[GGA-PBEsol] Nb1 Si8 Ti2 V1 (space group Amm2): density of states within about 0.4 eV of the Fermi level = 0.438 states/eV per atom
[r²SCAN] Be12 Pt1 (space group I4/mmm), +2.25% uniaxial deformation along [001], cell otherwise fixed: density of states within about 0.4 eV of the Fermi level = 0.144 states/eV per atom, energy relative to the unstrained cell = 4.215 meV/atom, uniaxial stress, positive in tension = 6.850 GPa
[GGA-PBEsol] Ba1 O6 Ru2 Sr1 (space group Imm2): density of states within about 0.4 eV of the Fermi level = 0.559 states/eV per atom, spin polarisation near the Fermi level = -10.34 %, largest spin moment on one atom = 0.870 μB
[AM05] Hf1 N6 Ta3 Ti2 (space group Pmm2), uniaxial strain ∥ [001]: +1.5%: density of states within about 0.4 eV of the Fermi level = 0.420 states/eV per atom
[GGA-PBEsol] ordered Sn₀.₅Si₄.₅C (space group Cm), uniaxial strain ∥ [010]: -3%: density of states within about 0.4 eV of the Fermi level = 0.165 states/eV per atom, uniaxial stress, positive in tension = -3.694 GPa
[GGA-PBEsol] Al4 Mo1 Nb1 (space group P2): density of states within about 0.4 eV of the Fermi level = 0.766 states/eV per atom
[LAK] orthorhombic silver(II) fluoride, uniaxial strain ∥ [100]: -2%: density of states within about 0.4 eV of the Fermi level = 0.521 states/eV per atom
[r2SCAN+rVV10] Nb1 S3 Se5 W3 (space group Cm) (remark: doubtful): density of states within about 0.4 eV of the Fermi level = 0.254 states/eV per atom
[GGA-PBEsol] C6 Mo1 Ta5 (space group C2/m), at a pressure of 20 GPa: density of states within about 0.4 eV of the Fermi level = 0.324 states/eV per atom
[GGA-PBE] rubidium-intercalated graphite (RbC₈), uniaxial strain ∥ [010]: +1.2% (remark: doubtful): density of states within about 0.4 eV of the Fermi level = 0.189 states/eV per atom
[LDA] Ga12PbSn (space group P4/mmm), at 6 GPa (remark: doubtful): density of states within about 0.4 eV of the Fermi level = 0.492 states/eV per atom
[GGA-PBEsol] ordered W₀.₃₇₅Mo₀.₆₂₅N (space group P3̄m1), -3% uniaxial deformation along [11̄00], cell otherwise fixed: density of states within about 0.4 eV of the Fermi level = 0.362 states/eV per atom, energy relative to the unstrained cell = 20.45 meV/atom, uniaxial stress, positive in tension = -22.12 GPa
[WC] Ga1 Se4 Ta4 Te4 (space group F4̄3m) (remark: doubtful: the average over energy may be far from the value at the Fermi level itself, and can even change the other way): density of states within about 0.4 eV of the Fermi level = 0.593 states/eV per atom
[PBE+D3(BJ)] SbVSe4 (space group P63/mmc), -1.2% biaxial strain in the (0001) plane: density of states within about 0.4 eV of the Fermi level = 0.623 states/eV per atom, spin polarisation near the Fermi level = 35.76 %, largest spin moment on one atom = 1.129 μB, energy relative to the unstrained cell = 2.081 meV/atom, mean in-plane stress, positive in tension = -1.078 GPa
[GGA-PBEsol] xifengite (Fe₅Si₃), ε_biax = -3.6% in the (0001) plane: density of states within about 0.4 eV of the Fermi level = 0.900 states/eV per atom, spin polarisation near the Fermi level = -20.03 %, largest spin moment on one atom = 1.497 μB, energy relative to the unstrained cell = 42.40 meV/atom, mean in-plane stress, positive in tension = -16.87 GPa [measured: unstrained Fe5Si3 (Mn5Si3 type, P63/mcm): ordered moment 1.55 μB (for Fe, other of two inequivalent Fe sites)]
[LDA] Co1 Ni1 Si3 V1 (space group R3m), uniaxial strain ∥ [0001]: +3.6%: density of states within about 0.4 eV of the Fermi level = 0.541 states/eV per atom
[r²SCAN] Ag1 Mg14 Sb1 (space group P6̄m2), uniaxial strain ∥ [0001]: +1%: density of states within about 0.4 eV of the Fermi level = 0.346 states/eV per atom, energy relative to the unstrained cell = 0.503 meV/atom, uniaxial stress, positive in tension = 0.814 GPa
[r2SCAN+D3(BJ)] TiPt3SSe7 (space group Pm), +0.8% uniaxial strain along [010]: density of states within about 0.4 eV of the Fermi level = 0.169 states/eV per atom, energy relative to the unstrained cell = 0.547 meV/atom, uniaxial stress, positive in tension = 0.990 GPa
[r²SCAN] Co1 Ni1 Si4 (space group P4/mmm): density of states within about 0.4 eV of the Fermi level = 0.167 states/eV per atom, energy relative to the R-3m order = -3.789 meV/atom
[GGA-PBE] Hf1 N3 Zr2 (space group P3̄m1), ε_biax = +2% in the (0001) plane: density of states within about 0.4 eV of the Fermi level = 0.333 states/eV per atom, energy relative to the unstrained cell = 12.17 meV/atom, mean in-plane stress, positive in tension = 8.290 GPa
[GGA-PBEsol] HfNbTi2O8 (space group Cm), +1.6% biaxial strain in the (100) plane (remark: doubtful): density of states within about 0.4 eV of the Fermi level = 0.278 states/eV per atom
[AM05] tetragonal pentamolybdenum trisilicide, ε_biax = -0.5% in the (001) plane: density of states within about 0.4 eV of the Fermi level = 0.618 states/eV per atom, energy relative to the unstrained cell = 1.224 meV/atom, mean in-plane stress, positive in tension = -2.801 GPa
[rSCAN] Hf2 N4 Nb1 Ti1 (space group Pmn2₁), ε_biax = +1% in the (001) plane: density of states within about 0.4 eV of the Fermi level = 0.351 states/eV per atom, energy relative to the unstrained cell = 3.924 meV/atom, mean in-plane stress, positive in tension = 6.238 GPa
[SCAN] O8 V1 W3 (space group C2/m), in the unit cell of Ti₃VO₈: density of states within about 0.4 eV of the Fermi level = 0.607 states/eV per atom
[LDA] Li2Nb3S6Te (space group Amm2): density of states within about 0.4 eV of the Fermi level = 0.331 states/eV per atom
[LAK] Pu2C3-type lanthanum sesquicarbide, uniaxial strain ∥ [111]: -1.5% (remark: doubtful: the cells may differ in a second way, such as a distortion that only some of them made, so their differences needn't come from the stated change): density of states within about 0.4 eV of the Fermi level = 0.528 states/eV per atom
[r2SCAN+D3(BJ)] Mo2 Re1 S8 W1 (space group Pmm2): density of states within about 0.4 eV of the Fermi level = 0.243 states/eV per atom
[PBE+D2] Al1 B1 P2 (space group P3m1): density of states within about 0.4 eV of the Fermi level = 0.306 states/eV per atom
[LDA] Hf1 Nb2 O8 Ti1 (space group Cmm2), uniaxial strain ∥ [001]: -1.5% (remark: doubtful): density of states within about 0.4 eV of the Fermi level = 0.514 states/eV per atom
[r2SCAN+D3(BJ)] Al1 Ga3 N8 Sb4 (space group P3m1): density of states within about 0.4 eV of the Fermi level = 0.232 states/eV per atom
[WC] RbAg4In6 (space group P-6m2): density of states within about 0.4 eV of the Fermi level = 0.327 states/eV per atom
[LDA] Ti5Nb2N7 (space group C2/m), C2/m order with 38% unlike pairs: density of states within about 0.4 eV of the Fermi level = 0.409 states/eV per atom, energy relative to the C2/m order with 48% unlike pairs = 0.490 meV/atom